DFT results

Ni2LaMgSi2 (#164), neutral Si vacancy defect (Vac_{Si}), 24-site supercell; GGA-PBEsol; density of states N(E) averaged over approximately EF ± 0.4 eV 0.590 states/eV per atom
Cu2C3S3 (P-1), Ga substituting for C (site 1 of 3), 1 in 12; GGA-PBEsol; substitutional energy 1.3 eV
Nb3Ti3C2As2 (#8); PET-MAD-S 1.6 (machine-learned potential); isotropic aggregate VS 3.630 km s⁻¹; Debye temperature from elastic wave velocities 496.9 K
L12-ordered Pt3Cr, Nb incorporated on the Cr sublattice (Nb_{Cr}), 1 in every 8 substituted; r²SCAN; density of states N(E) averaged over approximately EF ± 0.4 eV 0.991 states/eV per atom; spin polarisation in the vicinity of the Fermi level 47.21 %; largest local spin magnetic moment μ_spin 3.303 μ_B